Crystal	Space group	Case	Theory	Calculated band gap [eV]
W$_3$S$_4$Se$_2$	-	two-dimensional structure	HSE06@PBE	2.29
HfNbC$_2$	P4/mmm	-	PBE+rVV10L	0.00
Zn3S4	Fd-3m	-	PBE	0.00
Ge$_6$SSe$_2$Te$_3$	C2	-	HSE06@PBE	0.61
GeSiO4	C2	+4.5% uniaxial strain along [001], other dimensions held	HSE06@PBE	6.21
HfTi$_2$Ni$_2$Si$_3$	Pm	(001) biaxial strain, ε = +1%	PBEsol	0.00
Nb3WO8	C2/m	-2.25% biaxial strain in the (001) plane, other dimensions held	r2SCAN+D3(BJ)-ATM	0.00
AlNO4	I-4	-	HSE06@PBE	8.02